Compound & Symmetry & Case & Method & Vacancy-induced change in total magnetic moment [Bohr magnetons] \\
\hline
Ti11Mo5N15 & I4mm & neutral N vacancy & r²SCAN & 0.00 \\
Pd2ThS4 & I41/a & neutral S vacancy & r2SCAN+rVV10 & 0.00 \\